Computed values

BeSiN2 (P41212) / HSE06 hybrid DFT / calculated band-gap energy: 6.4 eV
B20 osmium monosilicide / r2SCAN meta-GGA / G: 88.1 GPa / Young modulus: 234 GPa